Q: What does DFT-r2SCAN give for Zn6Sr2Ge3 (space group P-62m)?
A: The quadrupole coupling size (Ge) is 21.9 MHz and the highest NQR line (Ge) is 3.64 MHz.

Task: estimate the DFT-r2SCAN result for AuCuPd (space group Cmcm).
Answer: quadrupole coupling size (Cu) 7.58 MHz and highest NQR line (Cu) 4.05 MHz

Q: What does r²SCAN+rVV10 give for C8H16Cu4I4S4 (space group P4/n)?
A: The quadrupole coupling size (S) is 36.7 MHz, the highest NQR line (S) is 19.6 MHz, the field gradient Vzz (I) is 42.2 ×10²¹ V/m², the field gradient's asymmetry (I) is 0.31, the quadrupole coupling size (I) is 702 MHz and the highest NQR line (I) is 207 MHz.

Task: estimate the DFT-r2SCAN result for SrCaGa (space group I4mm).
Answer: quadrupole coupling size (Ca) 0.769 MHz, highest NQR line (Ca) 0.165 MHz, field gradient Vzz (Ga) -2.03 ×10²¹ V/m², field gradient's asymmetry (Ga) 0.00, quadrupole coupling size (Ga) 8.38 MHz and highest NQR line (Ga) 4.19 MHz

Task: estimate the DFT-r2SCAN result for MnCu2Na2S4 (space group C2/m).
Answer: quadrupole coupling size (Cu) 19.6 MHz, highest NQR line (Cu) 10.8 MHz, field gradient Vzz (Mn) 1.24 ×10²¹ V/m², field gradient's asymmetry (Mn) 0.88, quadrupole coupling size (Mn) 9.89 MHz and highest NQR line (Mn) 2.67 MHz

Task: estimate the r²SCAN+rVV10 result for CsRb2SbI6 (space group R3).
Answer: quadrupole coupling size (Sb) 3.34 MHz and highest NQR line (Sb) 1.00 MHz

Q: What does DFT-r2SCAN give for Rb2K3InPb8 (space group R-3m)?
A: The quadrupole coupling size (In) is 209 MHz and the highest NQR line (In) is 34.8 MHz.

Task: estimate the DFT-r2SCAN result for Al2ZrSc3 (space group P4/mmm).
Answer: quadrupole coupling size (Al) 2.51 MHz and highest NQR line (Al) 0.754 MHz

Task: estimate the DFT-r2SCAN result for AlZnON (space group Pmc2_1).
Answer: quadrupole coupling size (Al) 11.7 MHz, highest NQR line (Al) 3.51 MHz, field gradient Vzz (O) 1.81 ×10²¹ V/m², field gradient's asymmetry (O) 0.51, quadrupole coupling size (O) 1.12 MHz and highest NQR line (O) 0.320 MHz

Task: estimate the r²SCAN+rVV10 result for Ag2CaBaSb2 (space group P-3m1).
Answer: quadrupole coupling size (Sb) 156 MHz and highest NQR line (Sb) 46.9 MHz

Task: estimate the DFT-r2SCAN result for SnTi3CN (space group P-3m1).
Answer: quadrupole coupling size (N) 0.058 MHz and highest NQR line (N) 0.043 MHz

Q: What does DFT-r2SCAN give for Ir2NbMg2 (space group Cmmm)?
A: The quadrupole coupling size (Nb) is 3.72 MHz and the highest NQR line (Nb) is 0.591 MHz.